| Compound | Theory | Cell volume per atom [Å³/atom] |
|---|---|---|
| C15 GdAl$_2$ | BLYP | 21.5 |